2H-MoSe2 (space group P6_3/mmc, No. 194), Gd(Mo), μ_i = μ_i(pure element) for every species by HSE06 hybrid DFT (remark: a hybrid suits this metal reservoir poorly; the guest's 4f shell is frozen; not checked against measurements) -> energy of defect formation with the Fermi level at the gap centre 0.14 eV, lowest-formation-energy charge state at midgap -1 e, formation energy at the VBM for charge state 0 0.56 eV, formation energy at the VBM for charge state -1 0.85 eV, formation energy at the VBM for charge state -2 1.60 eV, formation energy at the VBM for charge state -3 2.94 eV
magnesium zinc selenide (MgZnSe2) (space group P-4m2, No. 115), Cd(Mg), ordered compound, μ_i set to the pure elements by rev-vdW-DF2 with HSE06 band edges (remark: not checked against measurements) -> energy of defect formation with the Fermi level at the gap centre 1.44 eV, lowest-formation-energy charge state at midgap 0.00 e
Al8SbAs7 (space group F-43m, No. 216), W(Al), ordered alloy, 16e Wyckoff site, As3Sb1 coordination, average bond length 2.49 Å, defect-favouring growth limit, μ_W = 0 eV and μ_Al = -0.54 eV referenced to the pure elements by r²SCAN with HSE06 band edges (remark: not checked against measurements) -> energy of defect formation with the Fermi level at the gap centre 3.15 eV
paratellurite (TeO2), K(Te), μ_i = μ_i(pure element) for every species by r²SCAN with HSE06 band edges (remark: not checked against measurements) -> energy of defect formation with the Fermi level at the gap centre -0.41 eV, lowest-formation-energy charge state at midgap -3 e
LiNbO3-type TaLiO3, P(O), under the most favourable growth conditions for the dopant, Δμ_P = -0.2 eV and Δμ_O = -3.63 eV relative to the elemental phases by r²SCAN with HSE06 band edges (remark: an unsure finite-size correction; not checked against measurements) -> energy of defect formation with the Fermi level at the gap centre -0.37 eV
InAlP2 (space group P-4m2), Er on Al's site, with the pure elements as reservoirs by rev-vdW-DF2 with HSE06 band edges (remark: the guest's 4f shell is frozen; not checked against measurements) -> energy of defect formation with the Fermi level at the gap centre -0.13 eV, lowest-formation-energy charge state at midgap 0.00 e
luzonite Ga3AlAs4 (space group P-43m), interstitial Zn, an ordered alloy, with the pure elements as reservoirs by HSE06 hybrid DFT (remark: a lower state may be missing; not checked against measurements) -> energy of defect formation with the Fermi level at the gap centre 2.28 eV, lowest-formation-energy charge state at midgap 2 e, formation energy at the VBM for charge state +2 0.61 eV
hafnium zirconium oxide (HfZrO4) (space group P2_1, No. 4), Ba(Zr), ordered compound, μ_i set to the pure elements by HSE06 hybrid DFT (remark: a hybrid suits this metal reservoir poorly; not checked against measurements) -> energy of defect formation with the Fermi level at the gap centre 5.89 eV, lowest-formation-energy charge state at midgap -2 e, formation energy at the VBM for charge state 0 8.47 eV, formation energy at the VBM for charge state -2 11.63 eV
Al5Y3O12 garnet, Pb(Y), μ_i = μ_i(pure element) for every species by rev-vdW-DF2 with HSE06 band edges (remark: not checked against measurements) -> energy of defect formation with the Fermi level at the gap centre 7.62 eV, lowest-formation-energy charge state at midgap -1 e
rhombohedral TiBaO3 (space group R3m, No. 160), Zr(Ba), μ_i = μ_i(pure element) for every species by rev-vdW-DF2 with HSE06 band edges (remark: not checked against measurements) -> energy of defect formation with the Fermi level at the gap centre -0.65 eV, lowest-formation-energy charge state at midgap 2 e
Al2SbAs (space group P-4m2, No. 115), O(Sb), ordered compound, μ_i set to the pure elements by r²SCAN+rVV10 with HSE06 band edges (remark: not checked against measurements) -> energy of defect formation with the Fermi level at the gap centre -2.39 eV, lowest-formation-energy charge state at midgap -1 e
BN (space group F-43m, No. 216), Ba(B), μ_i = μ_i(pure element) for every species by HSE06 hybrid DFT (remark: not converged with the cell's size; not checked against measurements) -> energy of defect formation with the Fermi level at the gap centre 19.09 eV, lowest-formation-energy charge state at midgap -1 e, formation energy at the VBM for charge state -1 21.99 eV